1. Y4BSeS2 [Cmmm]: HSE longitudinal speed of sound in a polycrystal 5.894 km/s, transverse speed of sound in a polycrystal 3.570 km/s, elastic Debye temperature 422.9 K